Simulation summary

Compound, Case, Method, Remark, "Adsorption energy of the intact molecule, negative when bound [eV]"
a-HfO2 with a surface OH coverage of 6.7 per nm², "(cyclopentadienyl)trimethoxohafnium adsorbed on a full inhibitor layer of (dimethylamino)trimethylsilane (bound by SiMe3(NMe2) + H* → SiC3H9* + C2H7N; 2.5 per nm²), A = 1.19 nm² per cell", rev-vdW-DF2//r²SCAN+rVV10, not checked against measurements; one patch of a glass that a learned potential made, -0.73